First-principles data

Task: estimate the PBE0@PBE result for the (10-10) surface of lonsdaleite (C) (P63/mmc) (8.7 Å film, hydrogen-capped).
Answer: electron affinity χ 0.48 eV

Task: estimate the r2SCAN result for a (010) film of Ga2AlP3 (about 12 Å thick ({110} on the underlying cubic axes)).
Answer: electron affinity χ 4.31 eV

Q: What does PBE give for the (11-20) surface of GaAl4P3Sb2 (R3m) (4.1 Å film)?
A: The electron affinity χ is 3.89 eV.

Task: estimate the rev-vdW-DF2 result for an ultrathin sheet of β-H2NiO2 (number of layers: 1).
Answer: electron affinity χ 1.88 eV

Task: estimate the r2SCAN+rVV10 result for an ultrathin sheet of orthorhombic ordered W0.5Mo0.5O3 (Pmn2_1, orthorhombic) (2 layers thick).
Answer: electron affinity χ 7.73 eV

Task: estimate the PBE result for a slab model of the (001) surface of KI (ca. 11 Å thick, outermost potassium exchanged for cesium).
Answer: electron affinity χ 1.15 eV

Task: estimate the PBEsol result for a (001)-oriented surface of pyrite-type PtP2 (5.7 Å thick).
Answer: electron affinity χ 4.93 eV

Q: What does LDA give for an ultrathin sheet of ordered GaTe0.25Se0.25S0.5 (remark: doubtful)?
A: The electron affinity χ is 4.30 eV.

Q: What does PBE0 give for a (001)-oriented surface of monoclinic Ca2VN3 (C2/c, monoclinic) (11.5 Å thick)?
A: The electron affinity χ is 2.01 eV.

Q: What does PBE give for the (001) surface of diamond cubic Si (Fd-3m) (10.9 Å film, hydrogen-capped)?
A: The electron affinity χ is 3.83 eV.

Q: What does PBEsol+D3(BJ) give for a (11-20)-oriented surface of trigonal AlBN2 (P3m1, trigonal) (7.1 Å thick)?
A: The electron affinity χ is 2.54 eV.

Q: What does HSE06 give for the (100) surface of InGa2Sb3 (Imm2) (6.6 Å film) (remark: doubtful: the step to a band edge, which was taken from another method's bands, may not hold here)?
A: The electron affinity χ is 4.34 eV.

Task: estimate the PBE+D3 result for a sheet of Sb4SeS5 (Cm) (2 layers) (remark: doubtful).
Answer: electron affinity χ 5.06 eV

Q: What does PBE give for a sheet of TaNbWSe4S2 (remark: doubtful)?
A: The electron affinity χ is 5.41 eV.

Q: What does PBE+D3(BJ) give for an ultrathin sheet of rhombohedral ordered In0.5Ga0.5Se (R3m, rhombohedral) (4 layers thick) (remark: doubtful)?
A: The electron affinity χ is 4.99 eV.

Q: What does PBE give for the (001) surface of InScO3 (C2/m) (6.6 Å film)?
A: The electron affinity χ is 3.81 eV.

Q: What does r2SCAN give for an ultrathin sheet of rhombohedral ordered In0.5Ga0.5Se0.5Te0.5 (R3m, rhombohedral) (2 layers thick) (remark: doubtful)?
A: The electron affinity χ is 4.44 eV.

Task: estimate the RPBE result for a (11-20)-oriented surface of rhombohedral ordered Mg0.4Hg0.2Zn0.4Te (R3m, rhombohedral) (6.8 Å thick).
Answer: electron affinity χ 3.39 eV

Task: estimate the PW91 result for a (11-20)-oriented surface of trigonal ordered Cd0.5Hg0.5Se (P3m1, trigonal) (6.5 Å thick).
Answer: electron affinity χ 3.93 eV

Q: What does LDA give for a sheet of W2MoS3Se3 (remark: doubtful)?
A: The electron affinity χ is 3.81 eV.

Task: estimate the HSE06@PBE result for an ultrathin sheet of monoclinic HfSn3S4Se4 (Pm, monoclinic) (number of layers: 1) (remark: doubtful).
Answer: electron affinity χ 5.47 eV

Task: estimate the HSE06@PBE result for a (010)-oriented surface of orthorhombic ordered Sn0.5Ge0.5O2 (Cmmm, orthorhombic) (13.1 Å thick).
Answer: electron affinity χ 6.28 eV

Q: What does HSE06@PBE give for a (110)-oriented surface of zincblende AlN (4.6 Å thick)?
A: The electron affinity χ is 3.24 eV.
When AlN (wurtzite, P63mc) is measured, the electron affinity is 1.9 eV (298 K).

Q: What does TPSS give for a (10-10)-oriented surface of wurtzite BP (8.3 Å thick)?
A: The electron affinity χ is 4.37 eV.

Task: estimate the r2SCAN result for a (110)-oriented surface of 3C-SiC (d_slab = 9.3 Å, hydrogen termination).
Answer: electron affinity χ 2.88 eV

Task: estimate the PBE result for a slab model of the (010) surface of MgZn2O3 (roughly 15 Å in thickness, corresponding to a {110} face of the cubic parent).
Answer: electron affinity χ 4.50 eV

Task: estimate the HSE03 result for a (110)-oriented surface of orthorhombic TiSnS4 (Imma, orthorhombic) (10.0 Å thick).
Answer: electron affinity χ 5.15 eV

Q: What does PBEsol give for a (110)-oriented surface of zincblende Sn0.5Ge0.5 (d_slab = 11.0 Å, hydrogen termination)?
A: The electron affinity χ is 4.15 eV.

Q: What does HSE06@PBE give for a (110)-oriented surface of tetragonal SnS2 (I-42d, tetragonal) (7.8 Å thick)?
A: The electron affinity χ is 4.54 eV.
As measured, SnS2 (P-3m1) has an electron affinity of 4.16 eV (single crystal, 300 K, slight surface contamination, possible band bending, XPS and IPES).

Task: estimate the MS2 result for a (11-20)-oriented surface of CuPt-ordered Ga0.5Al0.5As (R3m, rhombohedral) (8.1 Å thick).
Answer: electron affinity χ 4.09 eV

Q: What does HSE06 give for an ultrathin sheet of monoclinic WTeS (C2/m, monoclinic) (2 layers thick)?
A: The electron affinity χ is 3.59 eV.

Q: What does B3LYP+D3(BJ) give for a (11-20)-oriented surface of delafossite CuGaO2 (4.5 Å thick)?
A: The electron affinity χ is 3.34 eV.